Simulation summary

DFT (LDA) gives C8H9NOS (space group P-1) (at 3 GPa) (remark: doubtful) a m$_e$* of 2.78 mₑ. r2SCAN+D3(BJ)-ATM predicts that C4H3N3 (space group Pc) (+1.5% uniaxial strain along [001]) (remark: doubtful) has a m$_e$* of 3.54 mₑ. AM05 predicts that cubic WZnBa$_2$O$_6$ (space group Fm$\bar{3}$m, no. 225) has a m$_e$* of 1.43 mₑ. DFT (r2SCAN) gives orthorhombic CdK$_2$GeSe$_3$S (space group Cmm2, no. 35) a m$_e$* of 0.50 mₑ. DFT (r2SCAN) predicts that triclinic CoCdMgAs$_2$O$_8$ (space group P1, no. 1) ((001) in-plane biaxial strain of -0.8%) has a m$_e$* of 0.39 mₑ. mBEEF predicts that Ca2HfS4 (space group Pbam) (on the lattice of Sr2HfS4) has a m$_e$* of 0.67 mₑ. DFT (PBEsol) predicts that rhombohedral Zn$_4$MgSe$_2$Te$_3$ (space group R3m, no. 160) has a m$_e$* of 0.10 mₑ. mBEEF gives tetragonal XeF$_2$ (space group I4/mmm, no. 139) (+1.5% strain along [001], no Poisson relaxation) a m$_e$* of 1.84 mₑ. DFT (r2SCAN) predicts that Be2SnGePAs3 (space group P1) (at 0.5 GPa) has a m$_e$* of 0.32 mₑ. rev-vdW-DF2 predicts that monoclinic RhTeCl (space group C2/m, no. 12) (under +3.6% shear between [001] and [010]) has a m$_e$* of 0.42 mₑ. r2SCAN+rVV10 predicts that rhombohedral C$_5$N$_4$ (space group R3c, no. 161) has a m$_e$* of 2.10 mₑ. vdW-DF3-opt1 predicts that orthorhombic Ge$_2$SeTe (space group Pmn2$_1$, no. 31) has a m$_e$* of 0.34 mₑ.